Calculated properties

compound, case, theory, remark, result
amorphous InGaZnO4 of low density (4.75 g/cm³), "In atom (neighbours O at 1.99, 2.02, 2.15 and 2.24 Å; nearest metal Ga at 2.90 Å; 2.22 Å from the defect) at an O vacancy (charge +2; the missing O was bonded to 2 In and 1 Ga; nearest metals In at 2.2 Å, Ga at 2.3 Å, Zn at 2.8 Å and In at 3.3 Å)", HSE06 ΔSCF on r2SCAN geometries, "not checked against measurements; a learned potential made the glass; includes a lasting rearrangement of the glass; without the cell's charged background, about 0.2 eV higher per unit of positive charge", In 3d BE shift vs. mean In BE of the defect-free film 0.80 eV
amorphous In-Ga-Zn oxide (In:Ga:Zn = 5:1:3), "In atom (neighbours O at 2.11, 2.18, 2.18, 2.27 and 2.38 Å; H at 1.76 Å; nearest metal Zn at 2.98 Å; 1.76 Å from the defect) at interstitial H (charge -1; as H on metal; nearest metals In at 1.8 Å, Ga at 2.0 Å, Ga at 2.6 Å, Zn at 2.8 Å and In at 3.4 Å)", LAK ΔSCF on r2SCAN geometries, "not checked against measurements; a learned potential made the glass; usually not the lowest form at this charge; without the cell's charged background, about 0.2 eV higher per unit of positive charge", In 3d BE shift vs. mean In BE of the defect-free film -0.32 eV
"indium zinc oxide (amorphous, 1 In per 1 Zn)", "In atom (with a share of the trapped electrons; neighbours O at 2.21, 2.22, 2.24, 2.40 and 2.46 Å; nearest metal Zn at 3.02 Å; 2.93 Å from the defect) at interstitial H (charge -1; as a hydroxyl; nearest metals In at 2.6 Å, Zn at 2.6 Å, In at 2.6 Å, Zn at 2.7 Å and In at 2.9 Å)", r2SCAN ΔSCF, "not checked against measurements; a learned potential made the glass; it may ionize in a larger cell; metals trap two of the electrons, and in HSE06 such forms are almost never as stable as charge +1; without the cell's charged background, about 0.2 eV higher per unit of positive charge", In 3d BE shift vs. mean In BE of the defect-free film -0.21 eV
a-SiO₂ on a-InGaZnO₄ (model 2), In atom (bonded to 6 O at 2.07 to 2.29 Å; 2.6 Å into the amorphous InGaZnO4 from the interface) in a stack, PBEsol ΔSCF on HSE06 geometries, atoms' shifts narrowly missed their lab check; one small model of the interface, ΔBE(In 3d) vs. the amorphous InGaZnO₄ interior mean 0.03 eV; initial-state ΔBE(In 3d) vs. mean line in the a-InGaZnO₄ interior -0.04 eV; final-state contribution to the In 3d core-level shift relative to the mean line inside the amorphous InGaZnO₄ 0.07 eV